Computed values

| crystal | case | functional | remark | result |
|---|---|---|---|---|
| amorphous ternary oxide containing indium and gallium in a mole ratio of 2 to 1 | O atom (bonded to 2 In and 1 Ga at 1.87 to 2.15 Å), sample 3, generated by quenching, no defect introduced | DFT-r2SCAN | such values missed their lab check; a learned potential made the glass | ¹⁷O quadrupole coupling C_Q (eQV_zz/h) 4.78 MHz; asymmetry η_Q of the quadrupole coupling tensor 0.60 |
| amorphous In-Ga-Zn oxide (In:Ga:Zn = 10:1:1) | O atom (bonded to 3 In; 1.93 Å from the defect) at an O vacancy holding two H (charge +2; as one H on metal and a hydroxyl; the missing O was bonded to 3 In and 1 Ga; nearest metals Ga at 1.8 Å, In at 2.2 Å, In at 2.5 Å, In at 2.8 Å and In at 3.6 Å) | LAK on r2SCAN geometries | such values missed their lab check; a learned potential made the glass; includes a lasting rearrangement of the glass; the sign means little, as η is near 1 | ¹⁷O quadrupole coupling C_Q (eQV_zz/h) -4.17 MHz |
| InGaZnO4 in a low-density amorphous state at 4.75 g/cm³ | O atom (neighbours Zn at 1.96 Å (which has 4 O), In at 2.28 Å (5 O), In at 2.30 Å (6 O), In at 2.31 Å (3 O); 3.04 Å from the defect) at an O vacancy with one H 3.0 Å away (charge -1; as H on metal; the missing O was bonded to 2 In and 1 Zn; the metals nearest to the vacant site are In at 1.4 Å, In at 2.4 Å, Zn at 2.6 Å, Ga at 3.1 Å and In at 3.7 Å) | DFT-r2SCAN | such values missed their lab check; a learned potential made the glass; metals trap two of the electrons, and in HSE06 such forms are almost never as stable as charge +1; the sign means little, as η is near 1 | ¹⁷O quadrupole coupling C_Q (eQV_zz/h) -2.09 MHz; asymmetry η_Q of the quadrupole coupling tensor 0.84 |
| a-In–Ga–Zn–O with cation ratio In:Ga:Zn = 4:1:1 | O atom (bonded to 3 In; 3.07 Å from the defect) at an O vacancy holding one H (charge -1; as H on metal; the missing O was bonded to 4 In; nearest metals In at 1.9 Å, In at 1.9 Å, In at 2.2 Å, In at 2.7 Å and In at 3.9 Å) | LAK on r2SCAN geometries | such values missed their lab check; a learned potential made the glass; it may ionize in a larger cell; metals trap two of the electrons, and in HSE06 such forms are almost never as stable as charge +1 | ¹⁷O quadrupole coupling C_Q (eQV_zz/h) 4.87 MHz |